Q: What does r2SCAN+D3(BJ) give for AgMg2F5 in Cmcm?
A: The formation energy is -3.13 eV atom⁻¹.

Q: What does vdW-DF3-opt1 give for Hf4C2AsSe in P-6m2 (remark: doubtful: it includes the strain energy of another functional's geometry)?
A: The formation energy is -1.17 eV atom⁻¹.